Relaxed structures from a DFT study of Br on N's site in ScAl7N8 (Cm)

They can include metastable forms and reference structures, such as a clean host or a free molecule. Learned potentials proposed many of the starting structures, and made any amorphous part.

A periodic cell (Al28BrN31Sc4, charge -2, atomic moments summing to 1 μB), relaxed in r2SCAN with forces of up to 0.33 eV/Å left:
64
Lattice="-5.0116 6.3218 5.4805 5.0116 6.3218 -5.4805 -5.0257 6.3218 -5.484" pbc="T T T"
Al -0.178 10.889 -8.324
N -0.61 9.376 -7.369
Al -2.591 12.635 -7.405
N -0.472 12.635 -7.395
Al -2.456 9.386 -7.301
Sc -4.605 12.635 -5.564
N 2.018 6.313 -5.469
N -2.971 9.44 -5.454
N 2.06 9.529 -5.521
Al -4.957 9.644 -5.522
Al -4.957 15.625 -5.522
N -2.97 15.83 -5.454
N -2.891 6.313 -5.435
Al 0.066 6.312 -5.352
Sc 0.003 9.428 -5.436
N -2.527 12.635 -5.442
Al -0.346 12.634 -5.338
Al 2.625 7.973 -4.653
N -5.565 8.061 -4.646
N -5.565 17.208 -4.646
Al -2.444 7.865 -4.459
N -5.655 11.05 -4.458
Al -2.426 10.989 -4.499
N -5.655 14.219 -4.457
Al -2.426 14.281 -4.499
N -0.588 11.046 -4.413
N -0.519 7.78 -4.348
N -3.302 4.648 -2.77
N 2.239 4.594 -2.839
N -3.301 7.978 -2.77
N 2.238 8.031 -2.84
Al -5.189 8.058 -2.843
Al -4.998 11.093 -2.735
N -3.088 11.051 -2.722
Al 0.043 11.06 -2.691
Al -4.998 14.177 -2.735
N -3.088 14.219 -2.722
Al 0.339 4.744 -2.61
Al 0.339 7.881 -2.609
Al -2.465 3.196 -1.857
N -0.532 3.155 -1.858
Al -2.465 9.429 -1.856
N -0.531 9.471 -1.858
N -5.622 9.572 -1.89
Al -2.497 12.635 -1.85
N -0.619 12.635 -1.924
Al -3.548 6.313 -1.779
Br -1.321 6.311 -1.813
Al -7.468 9.561 -1.821
Al -7.426 12.635 -1.784
N -5.518 12.635 -1.736
N -2.951 9.418 -0.04
Sc -5.009 9.519 0.043
Sc -9.982 12.634 -0.004
N -3.394 6.313 0.132
Al -2.387 10.974 0.827
Al -2.508 4.798 0.937
Al -2.508 7.828 0.937
Al -7.455 11.083 1.021
N -5.6 7.901 1.068
N -5.53 11.166 1.131
N -3.074 4.783 2.798
N -3.074 7.842 2.798
Al -4.968 7.888 2.789

A periodic cell (Al28BrN31Sc4, charge -4), relaxed in r2SCAN with forces of up to 0.24 eV/Å left:
64
Lattice="-5.0116 6.3218 5.4805 5.0116 6.3218 -5.4805 -5.0257 6.3218 -5.484" pbc="T T T"
Al -0.061 11.061 -8.217
N -0.873 12.658 -7.571
N -0.653 9.513 -7.39
Al -2.698 12.65 -7.383
Al -2.491 9.456 -7.267
Al -0.356 12.602 -5.733
Al 0.032 6.333 -5.463
N 2.005 6.325 -5.465
N -3.102 9.453 -5.452
N 2.178 9.517 -5.481
N -3.151 12.644 -5.539
N -3.083 15.827 -5.458
N -2.981 6.324 -5.449
Al -5.012 9.45 -5.443
Sc 0.079 9.718 -5.405
Al -4.996 15.843 -5.439
N -0.634 7.842 -4.63
Al 2.573 7.94 -4.552
N -0.862 11.272 -4.561
Al -2.619 14.194 -4.562
Al -2.487 7.88 -4.512
N -5.603 7.958 -4.528
Al -2.658 11.081 -4.549
N -5.597 17.332 -4.52
N -5.476 10.867 -4.362
N -5.474 14.433 -4.361
Al 0.217 4.086 -3.105
Al 0.219 8.569 -3.109
Al 0.056 11.029 -2.909
Al -5.086 7.916 -2.755
N -3.14 4.723 -2.715
N 1.95 4.685 -2.745
N -3.161 7.896 -2.686
N 1.946 7.966 -2.75
N -3.092 11.037 -2.669
N -3.075 14.242 -2.686
Al -4.969 11.003 -2.613
Al -4.957 14.296 -2.617
Br -0.583 6.324 -2.205
N -0.578 12.647 -2.041
N -5.665 9.457 -1.914
Al -2.447 12.64 -1.87
Al -2.432 3.185 -1.812
Al -2.441 9.449 -1.802
Al -7.501 9.514 -1.795
Al -7.404 12.651 -1.759
N -5.496 12.653 -1.815
N -0.577 3.112 -1.719
N -0.582 9.535 -1.716
Al -3.121 6.282 -1.472
Sc -0.006 12.645 -0.092
N -2.847 9.452 0.009
Sc -4.939 9.278 0.076
N -2.348 6.334 0.226
Sc -0.208 6.329 0.226
N -5.637 11.143 0.845
N -5.82 7.665 0.88
Al -2.435 11.033 0.934
Al -7.488 11.084 0.955
Al -2.349 4.679 1.067
Al -2.338 7.978 1.071
Al -4.951 7.941 2.562
N -2.986 4.807 2.848
N -2.99 7.849 2.845

A periodic cell (Al28BrN31Sc4, charge -3, atomic moments summing to 0.4 μB), relaxed in r2SCAN with forces of up to 0.34 eV/Å left:
64
Lattice="-5.0116 6.3218 5.4805 5.0116 6.3218 -5.4805 -5.0257 6.3218 -5.484" pbc="T T T"
Al -0.203 10.878 -8.342
N -0.599 9.366 -7.355
Al -2.612 12.633 -7.402
N -0.476 12.63 -7.401
Al -2.442 9.383 -7.297
Sc -4.596 12.655 -5.57
Al -4.922 15.539 -5.587
N 2.053 9.524 -5.528
Al -4.947 9.658 -5.539
N -2.879 6.322 -5.425
N -2.947 9.434 -5.447
Sc -0.003 9.418 -5.415
N -2.507 12.631 -5.436
N -2.899 15.87 -5.439
Al 0.079 6.322 -5.324
Al -0.362 12.637 -5.349
Al 2.64 7.97 -4.674
N -5.548 8.054 -4.675
N -5.543 17.171 -4.68
N -5.671 11.041 -4.459
Al -2.424 10.99 -4.501
Al -2.429 14.289 -4.515
Al -2.429 7.866 -4.44
N -0.585 11.051 -4.42
N -5.686 14.214 -4.433
N -0.498 7.781 -4.302
N 2.291 4.579 -2.861
N 2.287 8.024 -2.87
Al -5.22 8.053 -2.857
N -3.321 4.647 -2.776
N -3.323 7.981 -2.776
Al -5.011 11.097 -2.742
N -3.11 11.065 -2.736
Al 0.027 11.074 -2.696
Al -5.004 14.174 -2.732
N -3.095 14.219 -2.733
Al 0.373 4.748 -2.562
Al 0.362 7.915 -2.486
N -0.549 3.145 -1.867
Al -2.475 3.203 -1.865
Al -2.497 9.44 -1.862
N -0.6 9.534 -1.883
N -5.619 9.576 -1.898
Al -2.502 12.637 -1.86
N -0.625 12.646 -1.929
Al -3.558 6.313 -1.785
Br -1.336 6.297 -1.801
Al -7.466 9.546 -1.817
Al -7.426 12.632 -1.775
N -5.52 12.633 -1.72
N -2.985 9.414 -0.045
Sc -9.973 12.614 -0.011
N -2.983 12.627 0.001
N -3.408 6.31 0.133
Sc -5.046 9.534 0.051
Al -2.367 10.953 0.806
Al -2.518 4.795 0.932
Al -2.527 7.828 0.936
Al -7.433 11.102 1.042
N -5.598 7.9 1.067
N -5.504 11.183 1.162
N -3.083 4.779 2.804
N -3.083 7.841 2.81
Al -4.977 7.893 2.789

A periodic cell (Al28BrN31Sc4, charge -1, atomic moments summing to 0.5 μB), relaxed in r2SCAN with forces of up to 0.22 eV/Å left:
64
Lattice="-5.0116 6.3218 5.4805 5.0116 6.3218 -5.4805 -5.0257 6.3218 -5.484" pbc="T T T"
Al -0.174 10.905 -8.305
N -0.621 9.38 -7.379
N -0.466 12.635 -7.355
Al -2.462 9.396 -7.305
Al -2.616 12.634 -7.347
N 2 6.313 -5.472
Sc 0.017 9.439 -5.453
N -3.001 9.463 -5.46
N 2.075 9.52 -5.513
Al -4.968 9.559 -5.499
Sc -4.688 12.635 -5.505
Al -4.968 15.71 -5.499
N -3 15.807 -5.461
N -2.883 6.313 -5.447
Al 0.049 6.313 -5.385
N -2.593 12.635 -5.404
Al -0.298 12.635 -5.33
Al 2.607 7.95 -4.64
N -5.583 8.026 -4.619
N -5.584 17.243 -4.618
Al -2.453 7.875 -4.471
N -5.608 11.022 -4.497
Al -2.419 10.997 -4.482
N -5.608 14.248 -4.497
Al -2.419 14.272 -4.482
N -0.523 7.79 -4.371
N -0.582 11.05 -4.419
N -3.298 4.642 -2.774
N 2.201 4.622 -2.823
Al -5.186 8.041 -2.824
N -3.298 7.983 -2.773
N 2.202 8.003 -2.823
N -3.076 11.044 -2.71
Al -4.98 11.078 -2.738
Al 0.056 11.066 -2.698
Al -4.98 14.192 -2.738
N -3.076 14.225 -2.71
Al 0.306 4.703 -2.64
Al 0.306 7.922 -2.64
Al -2.459 3.195 -1.851
Al -2.459 9.431 -1.851
N -5.631 9.568 -1.899
N -0.609 12.634 -1.927
N -0.514 3.151 -1.841
Al -3.53 6.313 -1.784
Br -1.309 6.312 -1.847
N -0.513 9.474 -1.841
Al -7.472 9.551 -1.826
Al -7.421 12.635 -1.799
N -5.515 12.635 -1.772
Al -2.491 12.635 -1.844
N -2.937 9.427 -0.033
Sc -4.995 9.508 0.027
Sc -9.973 12.634 -0.007
N -3.35 6.313 0.129
Al -2.405 10.997 0.84
Al -2.491 4.784 0.928
Al -2.492 7.841 0.928
Al -7.465 11.072 1.01
N -5.594 7.897 1.061
N -5.535 11.158 1.109
N -3.057 4.776 2.781
N -3.057 7.849 2.781
Al -4.956 7.881 2.782

A periodic cell (Al28BrN31Sc4, charge +1, atomic moments summing to 0.5 μB), relaxed in r2SCAN with forces of up to 0.33 eV/Å left:
64
Lattice="-5.0116 6.3218 5.4805 5.0116 6.3218 -5.4805 -5.0257 6.3218 -5.484" pbc="T T T"
Al -0.042 10.974 -8.295
N -0.65 9.469 -7.439
Al -2.501 9.447 -7.326
Al -2.387 12.649 -7.328
N -0.391 12.646 -7.326
N -2.95 6.335 -5.488
Al 0.032 6.328 -5.466
N 1.979 6.322 -5.48
Al -4.996 9.489 -5.461
N -3.041 9.484 -5.479
Sc 0.002 9.506 -5.542
N 2.056 9.491 -5.486
N -2.851 12.635 -5.504
Al -5.002 15.802 -5.481
N -3.061 15.802 -5.472
Al -0.067 12.628 -5.375
Sc -4.849 12.631 -5.158
Al 2.571 7.916 -4.586
N -5.603 17.3 -4.557
N -0.572 7.846 -4.51
Al -2.476 7.889 -4.548
N -5.612 8.001 -4.522
N -5.629 10.952 -4.46
Al -2.441 11.037 -4.537
N -0.588 11.109 -4.473
Al -2.456 14.246 -4.537
N -5.619 14.329 -4.489
Al 0.258 4.259 -3.023
Al 0.194 8.185 -2.886
N -3.138 7.943 -2.759
Al -5.039 8.011 -2.786
N -3.087 11.059 -2.751
N -3.16 4.693 -2.75
N 2.049 4.761 -2.734
N 2.014 7.912 -2.737
Al -4.992 11.028 -2.688
Al 0.043 11.132 -2.728
Al -5.001 14.25 -2.717
N -3.104 14.235 -2.744
N -0.629 12.669 -1.961
Br -0.708 6.252 -1.931
N -5.645 9.498 -1.912
Al -2.435 9.481 -1.864
N -0.509 9.528 -1.851
Al -2.508 12.652 -1.86
N -0.555 3.116 -1.778
Al -2.453 3.161 -1.834
Al -3.222 6.32 -1.816
Al -7.493 9.52 -1.814
Al -7.443 12.635 -1.822
N -5.53 12.647 -1.835
N -2.877 9.463 -0.061
N -3.142 6.318 0.059
Sc -4.961 9.453 0.056
Al -2.486 4.737 0.947
Al -2.481 7.911 0.938
Al -2.44 11.033 0.886
Al -7.504 11.084 0.932
N -5.643 11.196 0.949
N -5.641 7.786 0.991
Al -4.954 7.905 2.712
N -3.071 4.755 2.765
N -3.043 7.858 2.765
Sc -5.002 6.341 5.446

A periodic cell (Al28BrN31Sc4, charge +2), relaxed in r2SCAN with forces of up to 0.13 eV/Å left:
64
Lattice="-5.0116 6.3218 5.4805 5.0116 6.3218 -5.4805 -5.0257 6.3218 -5.484" pbc="T T T"
Al 0.03 11.058 -8.234
N -0.627 9.483 -7.491
Al -2.482 9.487 -7.401
N -0.522 12.621 -7.256
Al -2.454 12.655 -7.291
Al -2.527 15.806 -7.31
Sc -4.728 18.525 -5.767
Al -4.79 9.732 -5.658
Sc -0.125 9.569 -5.555
N -2.757 6.343 -5.487
N -2.919 9.501 -5.487
N 1.955 9.487 -5.485
N -2.976 12.666 -5.473
N -3.063 15.844 -5.454
Sc -5.045 12.656 -5.447
Al -5.017 15.756 -5.414
Br -5.692 7.837 -4.59
N -0.408 7.837 -4.478
Al -2.376 7.9 -4.525
Al 1.821 7.873 -4.545
N -5.603 10.922 -4.514
Al -2.457 11.135 -4.516
N -0.603 11.196 -4.496
Al -2.469 14.229 -4.532
N -5.628 14.304 -4.48
N -5.629 17.294 -4.497
Al -4.97 11.015 -2.754
Al 0.016 11.069 -2.794
N -3.082 4.736 -2.712
Al 0.052 4.799 -2.75
N 1.949 4.776 -2.723
N -2.994 7.916 -2.71
N 1.885 7.894 -2.674
N -3.079 11.044 -2.731
Al -4.957 14.243 -2.748
N -3.064 14.25 -2.725
Al -0.018 7.905 -2.621
Al -4.831 7.892 -2.409
N -0.657 12.641 -1.969
N -0.521 3.194 -1.859
N -0.622 6.317 -1.901
N -5.638 9.466 -1.924
N -5.523 12.629 -1.898
Al -7.393 12.672 -1.896
Al -2.458 3.162 -1.809
Al -2.482 6.288 -1.81
Al -2.42 9.524 -1.801
N -0.521 9.533 -1.785
Al -2.541 12.648 -1.832
N -3.021 6.312 0.031
Sc -5.006 9.509 0.033
N -2.947 9.482 0.003
Al -5.104 12.586 -0.041
N -3.165 12.592 -0.022
Al -4.965 6.335 0.066
Al -2.48 4.695 0.943
Al -2.478 7.917 0.943
Al -2.483 11.075 0.929
N -5.598 7.832 0.979
Al -7.432 11.057 0.997
N -5.595 11.152 1.01
Al -4.997 7.889 2.742
N -3.084 4.766 2.779
N -3.091 7.894 2.751

A periodic cell (Al28BrN31Sc4), relaxed in r2SCAN with forces of up to 0.34 eV/Å left:
64
Lattice="-5.0116 6.3218 5.4805 5.0116 6.3218 -5.4805 -5.0257 6.3218 -5.484" pbc="T T T"
Al 0.041 11.066 -8.258
N -0.593 9.476 -7.559
Al -2.441 9.513 -7.452
Al -2.476 12.661 -7.275
Al -2.543 15.771 -7.293
N -0.51 12.614 -7.223
Al -4.651 9.406 -5.557
Sc -0.3 9.592 -5.551
N -2.686 9.654 -5.56
N 1.815 9.475 -5.501
N -2.968 12.674 -5.453
Sc -5.04 12.577 -5.434
Al -5 15.835 -5.435
N -3.047 15.803 -5.442
Al -2.579 7.927 -4.607
N -0.452 7.825 -4.463
Al 1.56 7.829 -4.535
N -5.553 10.786 -4.544
Al -2.398 11.188 -4.495
Al -2.454 14.223 -4.526
N -5.58 14.31 -4.531
N -5.572 17.396 -4.544
N -0.548 11.239 -4.414
N 1.962 4.792 -2.751
Al -4.964 10.978 -2.776
Al -4.929 14.231 -2.785
N -3.075 4.721 -2.715
Al 0.055 4.75 -2.701
N -2.996 7.903 -2.675
N -3.067 11.037 -2.73
Al 0.048 11.087 -2.699
N -3.037 14.231 -2.719
Al -0.112 7.89 -2.585
N 1.755 7.884 -2.591
Al -4.853 7.88 -2.481
Al -7.38 12.618 -1.954
N -5.522 12.613 -1.979
N -0.639 6.273 -1.88
N -5.63 9.449 -1.894
N -0.624 12.648 -1.882
Al -2.466 3.141 -1.764
N -0.505 3.16 -1.796
Al -2.487 6.266 -1.804
Al -2.418 9.522 -1.794
N -0.546 9.53 -1.784
Al -2.54 12.637 -1.789
Al -5.3 12.545 -0.05
N -3.32 12.542 -0.055
N -7.577 12.56 -0.068
Sc -9.675 12.661 -0.112
N -2.979 6.287 0.048
N -2.905 9.483 0.021
Al -4.922 6.329 0.096
Sc -4.965 9.491 0.052
Al -2.469 4.606 0.923
Al -2.425 7.908 0.935
Al -2.46 11.126 0.899
N -5.577 7.823 1.005
Al -7.431 10.995 0.99
Br -1.15 1.48 1.085
N -5.598 11.077 1.064
N -3.065 7.885 2.742
N -3.053 4.715 2.753
Al -4.987 7.888 2.778

A periodic cell (Al28BrN31Sc4, charge -2), relaxed in r2SCAN with forces of up to 0.38 eV/Å left:
64
Lattice="-5.0116 6.3218 5.4805 5.0116 6.3218 -5.4805 -5.0257 6.3218 -5.484" pbc="T T T"
Al 0.052 11.138 -8.283
N -0.593 9.497 -7.58
Al -2.444 9.521 -7.443
Al -2.458 12.693 -7.29
Al -2.51 15.741 -7.324
N -0.506 12.62 -7.189
Al -4.694 9.301 -5.581
Sc -0.349 9.602 -5.557
Sc -4.634 6.415 -5.479
N 1.754 9.516 -5.53
N -2.686 9.65 -5.548
Sc -5.02 12.549 -5.431
N -2.955 12.68 -5.444
N -3.01 15.801 -5.445
Al -4.971 15.855 -5.433
N -5.566 10.752 -4.572
N -5.568 14.309 -4.559
N -0.471 7.821 -4.471
Al 1.48 7.845 -4.544
Al -2.647 7.913 -4.508
Al -2.397 11.183 -4.49
Al -2.432 14.221 -4.513
N -5.596 17.373 -4.546
Br 3.685 7.746 -4.379
N -0.547 11.249 -4.39
Al -4.965 10.932 -2.804
Al -4.946 14.24 -2.8
N -3.058 4.729 -2.719
Al 0.056 4.739 -2.723
N 1.958 4.801 -2.743
Al -4.666 7.759 -2.736
N -3.067 11.045 -2.727
Al 0.06 11.119 -2.67
N -3.056 14.235 -2.719
Al -0.214 7.905 -2.569
N 1.672 7.895 -2.566
N -2.742 7.949 -2.522
N -5.574 9.36 -1.974
Al -7.391 12.622 -1.966
N -5.532 12.6 -2.027
N -0.608 6.235 -1.867
N -0.635 12.649 -1.856
Al -2.484 3.152 -1.771
N -0.554 3.193 -1.833
Al -2.448 6.252 -1.772
N -0.513 9.585 -1.752
Al -2.54 12.646 -1.779
Al -2.375 9.579 -1.732
Al -5.35 12.538 -0.075
N -3.386 12.531 -0.076
N -7.541 12.575 -0.088
Sc -4.98 9.454 -0.005
Al -4.925 6.337 0.099
N -2.971 6.286 0.068
N -2.922 9.502 0.054
Al -2.474 4.596 0.913
Al -2.419 7.92 0.928
Al -2.472 11.147 0.908
N -5.559 7.824 1.043
Al -7.424 11.01 0.986
N -5.592 11.056 1.035
N -3.035 4.707 2.745
N -3.049 7.893 2.729
Al -4.982 7.891 2.852

A periodic cell (Al28BrN31Sc4, charge -2, atomic moments summing to 0.9 μB), relaxed in r2SCAN with forces of up to 0.21 eV/Å left:
64
Lattice="-5.0116 6.3218 5.4805 5.0116 6.3218 -5.4805 -5.0257 6.3218 -5.484" pbc="T T T"
Al 0.047 11.136 -8.288
N -0.589 9.501 -7.573
Al -2.443 9.52 -7.444
Al -2.449 12.688 -7.291
Al -2.526 15.754 -7.321
N -0.498 12.672 -7.248
N -2.677 9.649 -5.559
Sc -0.334 9.591 -5.552
N 1.764 9.513 -5.515
N -2.945 12.684 -5.452
Al -4.657 9.346 -5.442
Sc -5.022 12.568 -5.433
Al -4.993 15.841 -5.431
N -3.033 15.8 -5.44
Al 1.499 7.835 -4.552
N -5.604 10.823 -4.565
N -0.459 7.818 -4.462
Br 3.742 7.79 -4.514
Al -2.634 7.936 -4.503
Al -2.398 11.184 -4.493
Al -2.437 14.223 -4.506
N -5.581 14.309 -4.543
N -5.622 17.353 -4.548
N -0.547 11.254 -4.419
Al -4.692 7.887 -2.788
Al -4.958 10.916 -2.815
Al -4.945 14.238 -2.788
N -3.057 4.717 -2.702
Al 0.058 4.718 -2.69
N 1.959 4.8 -2.74
N -3.058 11.04 -2.728
Al 0.04 11.113 -2.688
N -3.052 14.237 -2.709
Al -0.17 7.887 -2.579
N 1.718 7.883 -2.6
N -2.785 7.922 -2.542
Al -7.378 12.62 -1.964
N -5.523 12.594 -2.016
N -0.613 6.239 -1.868
N -5.628 9.395 -1.948
N -0.651 12.635 -1.862
Al -2.466 3.148 -1.752
N -0.513 3.166 -1.76
Al -2.462 6.256 -1.77
Al -2.388 9.551 -1.752
N -0.516 9.555 -1.768
Al -2.547 12.636 -1.777
Al -5.351 12.528 -0.058
N -3.383 12.521 -0.066
N -7.511 12.572 -0.07
Sc -4.988 9.45 -0.006
N -2.927 9.493 0.04
Sc -9.599 12.626 -0.042
N -2.998 6.299 0.063
Al -4.94 6.355 0.068
Al -2.493 4.624 0.918
Al -2.431 7.918 0.93
Al -2.486 11.127 0.905
N -5.567 7.827 1.049
Al -7.415 10.994 1.006
N -5.587 11.04 1.064
N -3.05 7.891 2.736
N -3.06 4.718 2.751
Al -4.983 7.879 2.855

A periodic cell (Al28BrN31Sc4, charge -4), relaxed in r2SCAN with forces of up to 0.38 eV/Å left:
64
Lattice="-5.0116 6.3218 5.4805 5.0116 6.3218 -5.4805 -5.0257 6.3218 -5.484" pbc="T T T"
Al 0.029 11.141 -8.263
N -0.591 9.466 -7.582
Al -2.439 9.531 -7.453
Al -2.659 12.624 -7.265
Al -2.584 15.739 -7.31
N -0.828 12.378 -7.14
Al -4.66 9.322 -5.55
N -2.674 9.691 -5.568
Sc -0.319 9.656 -5.573
N 1.791 9.524 -5.523
Sc -4.641 6.413 -5.414
N -3.102 12.691 -5.404
N -3.039 15.795 -5.427
Al -4.974 15.876 -5.415
N -0.382 7.824 -4.617
Al 1.512 7.845 -4.56
Al -2.622 7.944 -4.538
N -5.525 10.715 -4.545
Al -2.387 11.234 -4.509
Al -2.481 14.211 -4.507
N -5.56 14.343 -4.537
N -5.605 17.387 -4.521
N -0.522 11.321 -4.404
Br 3.734 7.797 -4.31
Al -0.002 4.704 -2.755
N 1.873 4.74 -2.786
Al -4.952 10.911 -2.791
Al -4.939 14.225 -2.792
N -3.052 4.714 -2.723
N -2.266 8.072 -2.722
N -3.045 11.065 -2.723
Al 0.085 11.172 -2.687
N -3.059 14.232 -2.691
Al -0.329 7.927 -2.645
N 1.611 7.884 -2.586
Al -4.799 7.612 -2.347
N -5.679 9.405 -1.961
Al -7.386 12.616 -1.957
N -5.526 12.584 -2.031
N -0.622 6.202 -1.905
Al -2.477 3.162 -1.763
N -0.546 3.162 -1.798
Al -2.552 6.399 -1.838
Al -2.286 9.608 -1.767
Al -2.509 12.651 -1.771
N -0.603 12.679 -1.809
N -0.416 9.676 -1.726
Sc -4.924 9.326 -0.069
Al -5.289 12.513 -0.092
N -3.325 12.523 -0.076
N -7.561 12.564 -0.083
Sc -0.16 6.223 0.04
Al -4.866 6.443 -0.027
N -2.85 9.512 0.019
N -2.792 6.244 0.125
Al -2.424 4.574 0.938
Al -2.401 7.925 0.919
Al -2.473 11.13 0.909
Al -7.403 10.992 0.978
N -5.577 11.012 0.98
N -5.63 7.807 1.085
N -3.029 4.72 2.745
N -3.055 7.894 2.729
Al -4.991 7.892 2.833

A periodic cell (Al28BrN31Sc4, charge -3, atomic moments summing to 0.4 μB), relaxed in r2SCAN with forces of up to 0.11 eV/Å left:
64
Lattice="-5.0116 6.3218 5.4805 5.0116 6.3218 -5.4805 -5.0257 6.3218 -5.484" pbc="T T T"
Al 0.023 11.105 -8.249
N -0.593 9.458 -7.576
Al -2.44 9.523 -7.459
Al -2.65 12.622 -7.266
Al -2.603 15.743 -7.311
N -0.802 12.397 -7.147
N -2.682 9.681 -5.575
Sc -0.299 9.652 -5.573
Al -4.652 9.366 -5.534
N 1.804 9.515 -5.519
Sc -4.651 6.39 -5.446
N -3.081 12.685 -5.41
N -3.044 15.796 -5.426
Al -4.978 15.869 -5.416
N -0.382 7.825 -4.623
Al 1.523 7.839 -4.555
Al -2.553 7.949 -4.573
N -5.536 10.744 -4.542
Al -2.396 11.22 -4.502
Al -2.481 14.214 -4.51
N -5.571 14.337 -4.531
N -5.594 17.392 -4.517
N -0.535 11.305 -4.4
Br 3.774 7.838 -4.321
N 1.891 4.741 -2.786
Al -4.962 10.92 -2.784
Al -4.937 14.218 -2.789
N -3.063 4.73 -2.724
Al 0.012 4.705 -2.744
N -2.277 8.051 -2.744
N -3.054 11.057 -2.721
Al 0.08 11.16 -2.684
N -3.052 14.234 -2.694
Al -0.327 7.919 -2.646
N 1.623 7.875 -2.598
Al -4.854 7.656 -2.311
Al -7.388 12.612 -1.954
N -5.526 12.584 -2.016
N -0.618 6.199 -1.893
N -5.701 9.417 -1.95
Al -2.472 3.165 -1.765
N -0.529 3.151 -1.787
Al -2.54 6.394 -1.844
Al -2.297 9.59 -1.778
Al -2.513 12.646 -1.776
N -0.603 12.68 -1.815
N -0.423 9.659 -1.729
Sc -4.931 9.354 -0.056
Al -5.268 12.512 -0.09
N -3.307 12.526 -0.069
N -7.573 12.565 -0.079
Sc -0.127 6.236 0.042
Al -4.885 6.412 0.006
N -2.857 9.506 0.016
N -2.858 6.262 0.101
Al -2.439 4.591 0.932
Al -2.412 7.925 0.924
Al -2.467 11.124 0.905
Al -7.408 10.992 0.976
N -5.578 11.02 0.993
N -5.625 7.809 1.067
N -3.038 4.724 2.741
N -3.062 7.889 2.736
Al -4.993 7.89 2.812

A periodic cell (Al28BrN31Sc4, charge -1, atomic moments summing to 0.5 μB), relaxed in r2SCAN with forces of up to 0.35 eV/Å left:
64
Lattice="-5.0116 6.3218 5.4805 5.0116 6.3218 -5.4805 -5.0257 6.3218 -5.484" pbc="T T T"
Al 0.042 11.1 -8.268
N -0.602 9.486 -7.564
Al -2.451 9.512 -7.443
Al -2.465 12.674 -7.284
Al -2.52 15.746 -7.323
N -0.508 12.63 -7.231
Sc -0.341 9.598 -5.551
Sc -4.656 6.372 -5.481
Al -4.683 9.38 -5.54
N 1.753 9.511 -5.521
N -2.711 9.636 -5.545
N -2.961 12.675 -5.45
N -3.027 15.798 -5.451
Sc -5.029 12.571 -5.431
Al -4.986 15.84 -5.433
N -5.571 10.792 -4.555
N -0.471 7.819 -4.465
Al 1.498 7.83 -4.546
Br 3.736 7.847 -4.47
Al -2.61 7.912 -4.522
Al -2.408 11.183 -4.488
Al -2.446 14.22 -4.517
N -5.58 14.311 -4.539
N -5.597 17.372 -4.541
N -0.559 11.248 -4.404
Al -4.969 10.954 -2.788
Al -4.944 14.233 -2.785
N -3.066 4.724 -2.716
Al 0.054 4.733 -2.711
N 1.957 4.791 -2.742
Al -4.736 7.811 -2.699
N -3.069 11.038 -2.723
Al 0.05 11.106 -2.681
N -3.05 14.23 -2.714
N -2.834 7.928 -2.568
Al -0.163 7.891 -2.575
N 1.717 7.877 -2.591
N -5.595 9.379 -1.97
Al -7.396 12.617 -1.952
N -5.536 12.603 -1.997
N -0.619 6.243 -1.871
N -0.626 12.648 -1.851
Al -2.483 3.146 -1.763
N -0.526 3.166 -1.798
Al -2.463 6.257 -1.777
N -0.524 9.555 -1.766
Al -2.539 12.637 -1.778
Al -2.392 9.549 -1.75
Al -5.336 12.532 -0.059
N -3.365 12.526 -0.063
N -7.563 12.568 -0.067
Sc -4.982 9.456 -0.003
N -2.923 9.49 0.045
Al -4.934 6.337 0.082
N -2.985 6.289 0.063
Al -2.488 4.61 0.92
Al -2.43 7.912 0.937
Al -2.48 11.127 0.908
N -5.573 7.821 1.025
Al -7.428 10.995 0.991
N -5.595 11.048 1.047
N -3.066 7.886 2.744
N -3.048 4.709 2.751
Al -4.993 7.881 2.813

A periodic cell (Al28BrN31Sc4, charge +1, atomic moments summing to 0.5 μB), relaxed in r2SCAN with forces of up to 0.43 eV/Å left:
64
Lattice="-5.0116 6.3218 5.4805 5.0116 6.3218 -5.4805 -5.0257 6.3218 -5.484" pbc="T T T"
Al 0.03 11.048 -8.243
N -0.623 9.472 -7.512
Al -2.477 9.487 -7.407
Al -2.449 12.644 -7.293
N -0.516 12.618 -7.269
Al -2.522 15.802 -7.295
Al -4.744 9.938 -5.748
Sc -4.76 18.607 -5.722
Sc -0.173 9.563 -5.562
N -2.767 6.331 -5.474
N -2.871 9.479 -5.487
N 1.911 9.488 -5.486
N -2.915 12.696 -5.472
Al -5.009 15.743 -5.422
N -3.054 15.842 -5.443
Br -5.659 7.942 -4.615
Al 1.83 7.871 -4.55
N -0.395 7.825 -4.482
Al -2.37 7.891 -4.521
Al -2.459 11.137 -4.535
N -0.598 11.194 -4.484
Al -2.46 14.236 -4.525
N -5.612 14.276 -4.502
N -5.61 17.288 -4.516
N -5.674 10.919 -4.448
N 1.983 4.775 -2.759
Al 0.013 11.067 -2.777
Al -4.966 14.222 -2.77
N -3.089 4.732 -2.712
Al 0.068 4.795 -2.663
N -3.022 7.921 -2.716
N 1.891 7.895 -2.673
Al -4.99 11.016 -2.739
N -3.088 11.04 -2.74
N -3.078 14.236 -2.726
Al -0.01 7.911 -2.634
Al -4.854 7.894 -2.427
N -0.661 12.63 -1.963
N -0.566 3.141 -1.881
N -0.666 6.359 -1.942
N -5.633 9.461 -1.887
N -5.528 12.629 -1.865
Al -7.397 12.661 -1.879
Al -2.475 3.149 -1.805
Al -2.503 6.295 -1.813
Al -2.426 9.516 -1.81
N -0.527 9.524 -1.796
Al -2.544 12.643 -1.84
N -3.045 6.309 0.027
Sc 0.02 6.25 -0.024
N -2.931 9.473 -0.001
Al -5.087 12.572 -0.017
N -3.151 12.588 -0.026
Al -4.98 6.33 0.064
Sc -4.991 9.512 0.069
Al -2.456 7.897 0.936
Al -2.465 11.07 0.914
Al -2.51 4.693 0.953
N -5.589 7.826 0.985
Al -7.42 11.053 1.007
N -5.58 11.152 1.054
Al -4.998 7.881 2.745
N -3.097 4.76 2.801
N -3.083 7.883 2.751
